{"formula": "XeF₂ adsorbed on the clean Ir(111) surface", "case": "coverage 0.98 per nm², reacted: split into Xe (on Ir) and 2 × F (on Ir), 2 Xe-F bonds opened", "xc": "rev-vdW-DF2", "shortest bond from adsorbate F to surface Ir [Å]": 1.96}